## SnSe, point defect Ag(Sn) in a sheet, substitution level 1/18
r2SCAN results
workfunction: 4.57 eV